First-principles data

| Crystal | System | Functional | Result |
|---|---|---|---|
| F–Sb pair (neutral atoms, isolated) | lowest electronic state found, positive if the Sb end is positive | scalar-relativistic r2SCAN | dipole moment at R = 1.8 Å 1.45 D |
| gaseous Mg(OSiMe3)2 | - | PBE0-D3(BJ) | dipole moment 0.01 D; E_HOMO -7.55 eV; calculated E_LUMO − E_HOMO 6.23 eV; ZPE correction to the electronic energy 604.2 kJ mol⁻¹; S°_298 593 J/(mol K); harmonic frequency of the mode with the highest IR intensity 1103 1/cm |
| gaseous ReI5 | - | PBE0-D3(BJ) | dipole moment 0.01 D; E_HOMO -7.02 eV; calculated E_LUMO − E_HOMO 2.49 eV; ZPE correction to the electronic energy 8.6 kJ mol⁻¹; S°_298 483 J/(mol K); harmonic frequency of the mode with the highest IR intensity 191 1/cm |
| gaseous WI5 | - | PBE0-D3(BJ) | dipole moment 1.86 D; E_HOMO -6.66 eV; calculated E_LUMO − E_HOMO 2.15 eV; ZPE correction to the electronic energy 8.6 kJ mol⁻¹; S°_298 494 J/(mol K); harmonic frequency of the mode with the highest IR intensity 200 1/cm |
| gaseous SiMe(NEt2) | name: (diethylamido)(methyl)silicon | ωB97M-V without VV10//ωB97X-D3(BJ) | dipole moment 2.09 D |
| B–Ti pair (neutral atoms, isolated) | lowest electronic state found, positive if the Ti end is positive | scalar-relativistic r2SCAN | dipole moment at R = 0.8 Å 3.33 D; dipole moment at R = 0.9 Å 4.11 D; dipole moment at R = 1 Å 1.11 D; dipole moment at R = 1.1 Å 3.37 D; dipole moment at R = 1.2 Å 4.66 D; dipole moment at R = 1.3 Å 5.34 D |
| gaseous MoO(BCl2O)Br2Cl | - | ωB97X-D3(BJ) | dipole moment 0.34 D |
| gaseous Rh(CH3CH(CH3)O)(CO)2 | - | ωB97X-D3(BJ) | dipole moment 2.29 D |